LAK ΔSCF on r2SCAN geometries gives an O atom (neighbours In at 2.08 Å (which has 4 O), In at 2.18 Å (5 O), In at 2.28 Å (6 O), In at 2.33 Å (5 O); 2.65 Å from the defect) at an O vacancy (charge +2; the missing O was bonded to 3 In and 1 Ga; nearest metals In at 1.7 Å, Ga at 2.5 Å, In at 2.5 Å, In at 2.6 Å and Zn at 3.0 Å) in amorphous InGaZnO4 of low density (5.53 g/cm³) (remark: not checked against measurements; a learned potential made the glass; includes a lasting rearrangement of the glass; without the cell's charged background, about 0.2 eV higher per unit of positive charge) an O 1s core-level binding energy shift relative to the O average in the defect-free film of -0.09 eV.
r2SCAN ΔSCF on r2SCAN+rVV10 geometries predicts that an O atom (in C8H8O2Ru; bonded to C; accepting an H bond from O; one of 2 alike) of the adsorbed product of the step Ru(chd)(CO)3 → Ru(chd)(CO)2* + CO (chd = 1,3-cyclohexadiene) on α-cristobalite SiO2(101) with 4.9 single silanols per nm² (coverage 0.61 per nm²) (remark: not checked against measurements; the product may have lower forms) has a core-level O 1s binding-energy shift (relative to O bonded to C in gaseous Ru(chd)(CO)3) of -0.95 eV, an initial-state part of the O 1s shift (relative to O bonded to C in gaseous Ru(chd)(CO)3) of -0.25 eV and a final-state (screening) part of the O 1s shift (relative to O bonded to C in gaseous Ru(chd)(CO)3) of -0.70 eV.